Task: estimate the LDA result for the (110) surface of 3C-SiC (space group F-43m) (12.4 Å film, hydrogen-capped).
Answer: VBM depth below vacuum 5.23 eV

Task: estimate the PBEsol result for silver incorporated on the zinc sublattice (Ag(Zn)) (next to 12 Zn) in MoZn7 (space group Fm-3m) (sublattice concentration 1/28).
Answer: substitution energy -0.19 eV

Q: What does HSE03 give for tungsten incorporated on the tantalum sublattice (W(Ta)) in Ta2O5 (tantalum pentoxide) (space group Cmmm) (25% W doping) (remark: doubtful)?
A: The M_tot per cell is 0.333 Bohr magnetons and the largest single-site spin moment (m_max) is 0.213 Bohr magnetons.

Q: What does PBE give for the YSc4N5 (100) surface (space group C2/m) (18.8 Å thick film)?
A: The average nearest-neighbor distance is 2.178 angstrom, the extent of the slab's atomic coordinates along the surface normal is 17.32 angstrom and the shortest interatomic contact is 2.020 angstrom.

Q: What does PBEsol give for the B2 CoFe (110) surface (space group Pm-3m) (11.9 Å thick film)?
A: The vacuum work function is 5.02 eV.

Task: estimate the MACE-MPA-0 (machine-learned potential) result for Al3InN2As2 (space group P3m1).
Answer: shear modulus (VRH average) 29.33 GPa, Young's modulus (Voigt–Reuss–Hill average) 79.40 GPa, elastic constant C11 120.9 GPa, elastic constant C12 74.27 GPa, elastic constant C13 65.66 GPa and elastic constant C33 165.5 GPa

Task: estimate the vdW-DF-cx result for the (10-10) surface of Ag2In3 (space group P-3m1) (4.1 Å film).
Answer: vacuum work function 3.78 eV

Task: estimate the PBEsol result for Cd2Zn6S6TeSe (space group Pm).
Answer: CBM effective mass 0.13 m_0

Task: estimate the HSE06 result for the neutral oxygen self-interstitial (O(i)) in Pb2HfTiO6 (space group P4mm) (calculated in a cell of 30 atoms).
Answer: calculated largest gap near EF 3.740 eV and calculated energy separation between the highest filled and lowest empty states 3.740 eV

Q: What does PBE+D3(BJ) give for tantalum incorporated on the molybdenum sublattice (Ta(Mo)) (site 1 of 4) in Mo4S4Se3Te (space group P3m1) (sublattice concentration 1/12)?
A: The a-axis length is 3.251 angstrom, the c is 24.95 angstrom, the average of the 6 shortest interatomic distances from the doping site is 2.588 angstrom and the change in cell volume per atom is 0.483 %.

Task: estimate the PBE result for the (10-10) surface of Pb4S3Se (space group R-3m) (4.9 Å film).
Answer: VBM depth below vacuum 4.75 eV

Q: What does PBEsol give for LaZn2Pt3 (space group Cmmm)?
A: The calculated density is 13.35 g/cm^3, the average nearest-neighbor distance is 2.692 angstrom, the a-axis length is 5.248 angstrom, the b-axis length is 9.373 angstrom, the c is 4.323 angstrom and the average distance d_avg from Zn to the 6 nearest atoms is 2.618 angstrom.

Task: estimate the PBEsol result for the WMoN (110) surface (space group P2/m) (9.9 Å thick film) (remark: doubtful: it includes the strain energy of another functional's geometry).
Answer: surface energy 2.62 J m-2

Task: estimate the PBEsol+D3 result for the Cd2PI (11-20) surface (space group P3m1) (10.9 Å thick film).
Answer: VBM depth below vacuum 5.01 eV

Q: What does HSE06 give for the TiSnS4 (110) surface (space group Imma) (7.5 Å thick film)?
A: The calculated E_gap is 1.40 eV.

Q: What does PBEsol give for TiSiO4 (titanium orthosilicate) (space group C2)?
A: The average distance d_avg from Ti to the 4 nearest atoms is 1.800 angstrom.

Task: estimate the PBE result for K3Pb (space group Pm-3m) (remark: doubtful).
Answer: electronic DOS in a window of about ±0.4 eV centered on the Fermi energy 0.902 states/eV per atom and ΔE_mix vs. Fm-3m K and Fm-3m Pb -6.075 meV/atom

Task: estimate the r²SCAN result for silicon incorporated on the indium sublattice (Si(In)) in chalcopyrite copper indium diselenide (sublattice concentration 1/8).
Answer: a-axis length 5.791 angstrom, c 11.61 angstrom, average of the 4 shortest interatomic distances from the doping site 2.467 angstrom and change in cell volume per atom -1.043 %

Task: estimate the PBEsol result for TiCrC2 (space group R-3m) (remark: without LO-TO splitting).
Answer: highest optical phonon frequency at Γ 738 cm^-1

Q: What does BLYP give for a neutral vacancy on the thallium sublattice (v(Tl)) in TlVC2 (space group R3m) (28-atom simulation cell, with respect to the elemental phases) (remark: doubtful: it includes the strain energy of another functional's geometry)?
A: The formation energy is 1.46 eV.

Q: What does WC give for a neutral vacancy on the titanium sublattice (V(Ti)) in TiNb2Mo4 (space group Cm) (calculated in a cell of 28 atoms)?
A: The electronic DOS in a window of about ±0.4 eV centered on the Fermi energy is 0.842 states/eV per atom.

Q: What does vdW-DF-cx give for a sheet of InI?
A: The VBM depth below vacuum is 4.99 eV.

Q: What does PBEsol give for YNbO4 (yttrium niobate) (space group P2/c)?
A: The a-axis length is 5.074 angstrom, the b-axis length is 5.380 angstrom, the c is 5.272 angstrom, the calculated density is 5.704 g/cm^3, the average nearest-neighbor distance is 1.958 angstrom and the angle between the a and c axes of the conventional cell is 96.00 degrees.
In experiments on YNbO4 (C2/c), the density is 5.52 g/cm³.

Task: estimate the PW91 result for PtTe (space group R-3m) (biaxially strained by +1% in the (0001) plane).
Answer: electronic DOS in a window of about ±0.4 eV centered on the Fermi energy 0.453 states/eV per atom

Task: estimate the RPBE result for tantalum incorporated on the titanium sublattice (Ta(Ti)) in TiAs (titanium arsenide) (space group P63/mmc) (sublattice concentration 1/16).
Answer: electronic DOS in a window of about ±0.4 eV centered on the Fermi energy 0.537 states/eV per atom

Task: estimate the PBE+D3(BJ) result for a neutral vacancy on the tantalum sublattice (V(Ta)) in TaWS2Se2 (space group P-6m2) (calculated in a cell of 24 atoms) (remark: doubtful).
Answer: electronic DOS in a window of about ±0.4 eV centered on the Fermi energy 0.229 states/eV per atom

Q: What does rev-vdW-DF2 give for the (001) surface of β-FeB (space group Pnma) (9.9 Å film) (remark: doubtful: it includes the strain energy of another functional's geometry)?
A: The surface energy is 3.29 J m-2.

Task: estimate the MACE-MPA-0+D3(BJ) (machine-learned potential) result for a neutral Ge-on-Mg antisite (site 1 of 2) in Mg4GeSiO8 (space group P3m1) (28-atom cell, from the pure elements).
Answer: formation energy 5.30 eV

Q: What does r²SCAN+D3(BJ)-ATM give for a neutral vacancy on the selenium sublattice (V(Se)) (site 1 of 2) in Hf2SSeTe2 (space group Cm) (24-atom simulation cell, with respect to the elemental phases) (remark: doubtful: it includes the strain energy of another functional's geometry)?
A: The formation energy is 4.18 eV.

Task: estimate the r²SCAN result for SnSiGe2 (space group Cm).
Answer: excess enthalpy over a mechanical mixture of P63mc SiGe and P63mc SnGe 17.33 meV/atom

Task: estimate the PET-OMAD-S (machine-learned potential) result for Ba4ICl7 (space group Pm).
Answer: bulk modulus K 33 GPa

Q: What does LDA give for InGaO3 (space group R3c) (remark: doubtful: it includes the strain energy of another functional's geometry)?
A: The excess enthalpy over a mechanical mixture of R-3c Ga2O3 and R-3c In2O3 is 19.41 meV/atom.